DFT results

1. CsTa26S4 [#123]: r2SCAN meta-GGA mean atomic volume 19 Å³/atom
2. BaIn2Te2 [#166]: optB86b-vdW E_f -0.8 eV/atom
3. K2BaNi2TeO9 [P63/mmc]: r2SCAN+U mass density 4.71 g/cm3, E_hull (compound itself excluded from the hull) 75 meV/atom
4. NaAgGaAlO4 [#7]: HSE06 hybrid DFT mean atomic volume 13 Å³/atom
5. Pt2Si [I4/mmm]: r2SCAN meta-GGA mass density 14.99 g/cm3, E_hull (compound itself excluded from the hull) -73 meV/atom, cohesive energy 6.11 eV/atom, density of states at the Fermi level 0.23 per eV per atom; vs measured: density = 15.196 g/cm³ (α, ZrH2 type, at 34 at.% Si, X-ray density)
6. Ta3Pd6Hg2(001) slab [#71]: r2SCAN+rVV10 vacuum work function 3.9 eV
7. BiAlTe3 [#11]: r2SCAN+rVV10 mean atomic volume 35 Å³/atom
8. Sr2PtO3 [Pmm2]: r2SCAN+rVV10 calculated bandgap energy 0.6 eV
9. Ba4Sr2Ti2V3O16 [#139]: r2SCAN meta-GGA (remark: the magnetic order is undecided) magnetic moment per atom 0.1 μB/atom
10. Ru2Ga2Ge [I4mm]: r2SCAN meta-GGA magnetic moment per atom 0.0 μB/atom
11. KNaAl2Te2S2 [C2/c]: HSE06 hybrid DFT calculated smallest direct gap 3.04 eV, calculated energy gap including spin-orbit interaction 2.87 eV
12. Os2TaAl(111) slab [#225]: r2SCAN meta-GGA specific surface energy 3.8 J m⁻²
13. TlY2Pa3O12(01-13) slab [#164]: r2SCAN meta-GGA (remark: may be polar) specific surface energy 1.1 J m⁻²
14. Ba4Zr27InPb4 [#123]: r2SCAN meta-GGA rigidity modulus 25 GPa, Young modulus 64 GPa
15. NaW4Si9P15 [#164]: HSE06 hybrid DFT calculated bandgap energy 1.1 eV
16. Ta4Ni20Po3TeSe4 [#38]: r2SCAN+rVV10 exfoliation energy (E_exf) 34.1 meV/Å², exfoliation energy without dispersion correction 11.4 meV/Å²
17. Ac2Pd6Si [R-3m], (20-25) surface: r2SCAN meta-GGA specific surface energy 1.1 J m⁻²
18. CaPd5 [#191]: r2SCAN meta-GGA rigidity modulus 53 GPa, Young modulus 139 GPa
19. WNi9Pt2(100) slab [#71], slab: large: r2SCAN meta-GGA H2O adsorption energy (r2SCAN) -0.58 eV, NH3 adsorption energy (r2SCAN) -1.00 eV, H2O adsorption energy minus NH3 adsorption energy with the r2SCAN meta-GGA functional 0.42 eV
20. TlScSiSeS3 [#4]: HSE06 hybrid DFT calculated smallest direct gap 2.96 eV, calculated energy gap including spin-orbit interaction 2.81 eV
21. Ba7Ca8ZnO16 [#4]: r2SCAN0 calculated bandgap energy 5.1 eV
22. Bi2SiO4 [Ccce]: r2SCAN+rVV10 mass density 7.67 g/cm3, E_hull (compound itself excluded from the hull) 206 meV/atom, cohesive energy 4.85 eV/atom
23. Hf2Ti2N3 [C2/m], interstitial He: r2SCAN meta-GGA change in total cell magnetisation on addition of one helium atom 0.00 Bohr magnetons
24. Sr2GaPaO6 [P21/c], no spin: r2SCAN meta-GGA E_f -3.2 eV/atom